Calculated properties

Crystal	Space group	System	Theory	Remark	Result
CuBiNF	R3m	on the lattice of CuBiNH	rev-vdW-DF2	doubtful	density of states within about 0.2 eV of the Fermi level 0.183 states/eV per atom
Pb<sub>2</sub>MgS<sub>2</sub>Se	Immm, no. 71	-	WC	-	mean electron mass 0.22 electron masses
ZnBe<sub>3</sub>O<sub>3</sub>Se	Pm, no. 6	uniaxial strain ε = +1.5% along [100]	SevenNet-0+D3(BJ) (machine-learned potential)	-	energy relative to the unstrained cell 0.640 meV/atom; uniaxial stress, positive in tension 1.195 GPa
Sm2TiAlO6	P4/mmm	at 4.5 GPa	DFT-PBE	-	net moment 1.10 μB per atom